Calculated properties

compound; space group; functional; remark; mixing enthalpy with respect to P3m1 InGa3Te3Se and P3m1 AlGa3Te3Se [meV atom⁻¹]
AlInGa6Te6Se2; Cm, monoclinic; r2SCAN+D3(BJ); doubtful: it includes the strain energy of another functional's geometry; -4.833